Computed values

Q: What does r²SCAN molecular dynamics give for one impact of a neutral 25 eV Ar atom on fluorine-terminated silicon (100) in the 2×1 reconstruction (one F at each end of every dimer) (incident along the normal, aimed at a point 0.1 Å from the highest atom, which is F, on a line that passes 0.11 Å from F 1.5 Å above the top and 0.60 Å from Si at the top, slab at 0 K) (remark: not checked against measurements; one trajectory, not a mean)?
A: The number of the slab's bonds left broken (between the atoms that remain, after relaxing) is 2 and the number of new bonds in the slab (between the atoms that remain, after relaxing) is 2.

Q: What does r²SCAN molecular dynamics give for one impact of a neutral 25 eV He atom on uncovered (1̄11) face of HfO₂ in the monoclinic phase (incident along the normal, aimed at a point 0.1 Å from the highest Hf atom, on a line that passes 1.69 Å from O at the top and 0.10 Å from Hf 0.9 Å below the top, slab at 0 K) (remark: not checked against measurements; one trajectory, not a mean)?
A: The number of ruptured substrate bonds in the final configuration is 0.00.

Task: estimate the r²SCAN molecular dynamics result for one impact of a neutral 50 eV Ar atom on initially bare Cu(111), after adding 9.1 Cl per nm² (incident along the normal, aimed at a point 0.1 Å from the middle of the widest gap between the top atoms, on a line that passes 0.09 Å from Cu 0.5 Å below the top and 1.39 Å from Cu 2.5 Å below the top, slab at 0 K) (remark: not checked against measurements; the pseudopotentials make the closest collision's repulsion too high; collision chains can meet their periodic images in this cell; one trajectory, not a mean).
Answer: number of the slab's bonds left broken (between the atoms that remain, after relaxing) 10 and number of new bonds in the slab (between the atoms that remain, after relaxing) 8

Q: What does r²SCAN molecular dynamics give for one impact of a neutral 8 eV He atom on clean (100)-oriented tungsten surface (incident along the normal, on a line that passes 0.70 Å from W at the top and 1.64 Å from W 1.5 Å below the top, slab at 0 K) (remark: not checked against measurements; one trajectory, not a mean)?
A: The number of ruptured substrate bonds in the final configuration is 0.00.

Task: estimate the r²SCAN molecular dynamics result for one impact of a neutral 6.8 eV Xe atom on clean (111)-oriented platinum surface (incident at 45° from the normal, on a line that passes 1.69 Å from Pt at the top and 0.41 Å from Pt at the top, slab at 0 K) (remark: not checked against measurements; one trajectory, not a mean).
Answer: number of ruptured substrate bonds in the final configuration 0.00